Simulation summary

crystal & space group & system & theory & remark & result & lab value \\
\hline
V$_{9}$Cr$_{3}$B$_{8}$ & P2/m & - & DFT-PBE & - & formation energy per atom -0.70 eV/atom & - \\
NaCl-type SnS & - & - & DFT-PBEsol & - & polycrystalline longitudinal sound velocity 4.481 km/s; transverse wave speed c$_{T}$ in a polycrystalline solid 2.522 km/s; elastic Debye temperature θ$_{D}$ 291.3 K & SnS (Pnma): longitudinal speed of sound 3715 m/s (ultrasonic pulse echo), transverse speed of sound 1701 m/s (ultrasonic pulse echo); SnS (phase not stated): Debye temperature 270 K (80 K) \\
LaLiOS & P4/nmm & on the lattice of NdLiOS & DFT-PBEsol & - & mean nearest-neighbor separation 2.347 Å; average of the 4 shortest interatomic distances from the La site 2.315 Å & - \\
hcp V & - & - & DFT-r2SCAN & - & DOS near E$_{F}$ (about ±0.2 eV) 1.768 states/eV per atom & - \\
Al$_{4}$TiC$_{4}$ & P$\bar{3}$m1 & +3% axial strain in the [1$\bar{1}$00] direction & DFT-PBE & - & V/N 11.4 Å³ per atom & - \\
Si2CGe & R3m & -0.5% uniaxial strain along [0001] & GFN1-xTB (tight binding) & - & V/N 16.6 Å³ per atom & - \\
K$_{3}$GaO$_{3}$ & C2/m & - & DFT-PBEsol & - & V/N 17.6 Å³ per atom & - \\
GeSnSe4 & - & sheet, +2.4% biaxial strain in its plane & DFT-HSE06 & - & computed minimum direct band gap 1.163 eV & - \\
Mn$_{3}$RhN & Pm$\bar{3}$m & - & DFT-r2SCAN & doubtful: a missing or small moment may come from starting with too little spin, or none & V/N 10.3 Å³ per atom & - \\
HgZn$_{5}$S$_{6}$ & Pm & cell parameters taken from HgZn$_{5}$Se$_{6}$ & rSCAN & - & computed minimum direct band gap 1.302 eV & - \\
PdAuSn2 & P-3m1 & -1% uniaxial strain along [0001] & DFT-PBE & - & V/N 21.9 Å³ per atom & - \\
ZrSnS$_{2}$Se$_{2}$ & - & sheet & DFT-PBEsol & - & length of lattice vector a 3.658 Å; lattice parameter b 6.500 Å; mean nearest-neighbor separation 2.608 Å; geometric thickness (center to center of the outermost atoms) 3.290 Å & - \\
ordered CdSe$_{0.5}$Te$_{0.5}$ & P4/nmm & initially P4/nmm & r²SCAN+rVV10 & - & length of lattice vector a 4.157 Å; lattice parameter c 11.74 Å; ρ$_{calc}$ 7.060 g/cc; mean nearest-neighbor separation 2.820 Å; shortest distance between cadmium and a neighbouring atom 2.757 Å & - \\
ordered Ga$_{0.125}$Al$_{0.875}$P & Pm & under uniaxial strain of +2% in the [010] direction, other dimensions fixed & DFT-r2SCAN & - & static k value 9.9 & - \\
PbBe4SSe4 & Imm2 & on the lattice of CdBe4SSe4 & DFT-PBEsol & - & computed band gap 0.38 eV & - \\
Ge$_{2}$SiC & P3m1 & 4 GPa & DFT-PBE & - & DOS near E$_{F}$ (about ±0.2 eV) 0.281 states/eV per atom & - \\
MoNb7N8 & P2/m & - & rSCAN & - & DOS near E$_{F}$ (about ±0.4 eV) 0.472 states/eV per atom & - \\
MnCoNi$_{6}$ & P4/mmm & +1.5% axial strain in the [001] direction & PET-OMat-S (machine-learned potential) & - & V/N 11.1 Å³ per atom & - \\
ordered Hf$_{0.25}$Ti$_{0.75}$Si$_{2}$ & C222 & ε$_{biax}$ = +1% in the (001) plane & PET-MAD-S 1.6 (machine-learned potential) & - & strain-induced change in total energy 2.682 meV per atom; average of the two in-plane principal stresses (tension taken as positive) 2.947 GPa & - \\
CdSTe$_{4}$ & Pmn2$_{1}$ & - & MACE-MPA-0 (machine-learned potential) & - & frequency of the lowest Γ-point optical mode (negative values denote imaginary frequencies) -39.13 cm-1 & - \\
YInGa$_{2}$O$_{6}$ & P$\bar{3}$m1 & ε$_{biax}$ = -1.5% in the (0001) plane & PET-OMAD-S (machine-learned potential) & - & V/N 11.8 Å³ per atom & - \\
Nb$_{4}$Ta$_{2}$C$_{3}$ & C2/m & - & DFT-PBE & - & formation energy per atom -0.59 eV/atom & - \\
AgZn$_{2}$InSe$_{4}$ & I$\bar{4}$2m & - & SevenNet-0 (machine-learned potential) & - & elastic tensor component C$_{44}$ 18.26 GPa; Voigt-Reuss-Hill Poisson ratio ν$_{VRH}$ 0.367; polycrystalline longitudinal sound velocity 3.553 km/s; transverse wave speed c$_{T}$ in a polycrystalline solid 1.630 km/s; elastic Debye temperature θ$_{D}$ 183.9 K & - \\
CoAuCu$_{2}$Sn$_{4}$ & P2/m & ε$_{biax}$ = -2% in the (001) plane & DFT-PBEsol & - & distance from gold to the furthest atom in its first coordination sphere 2.775 Å; out-of-plane strain ε$_{⊥}$ for the (001) orientation 2.346 % & - \\
Cs$_{2}$ZrBr$_{3}$I$_{3}$ & R3m & - & WC & - & computed band gap 1.95 eV & - \\
ordered In$_{0.6}$Al$_{0.4}$Sb & I$\bar{4}$m2 & - & LAK & - & electron effective mass 0.04 m0 & - \\
NiNbSe4 & - & sheet & DFT-PBE & doubtful: it includes the strain energy of another functional's geometry & formation energy per atom -0.45 eV/atom & - \\
ordered Cd$_{0.8}$Hg$_{0.2}$S & Imm2 & ε$_{biax}$ = +1% in the (001) plane & DFT-PBEsol & - & electron effective mass 0.08 m0 & - \\
ordered Sn$_{0.5}$Ge$_{0.5}$O$_{2}$ & P2$_{1}$/c & (001) in-plane biaxial strain of +1.6%, no out-of-plane cell relaxation & PET-MAD-S 1.6 (machine-learned potential) & without LO-TO splitting & maximum zone-center phonon frequency (no LO-TO splitting) 692 cm-1 & - \\
rutile-type ZrO$_{2}$ & - & - & DFT-PBEsol & doubtful: it includes the strain energy of another functional's geometry & relative energy vs. the P21/c polymorph 85.59 meV per atom & - \\
VTaCSi & R3m & ε$_{biax}$ = +2.4% in the (0001) plane & DFT-PBEsol & - & computed band gap 0.00 eV & - \\
AgGaOS & P3m1 & 7.5 GPa & SevenNet-l3i5 (machine-learned potential) & - & V/N 15.4 Å³ per atom & - \\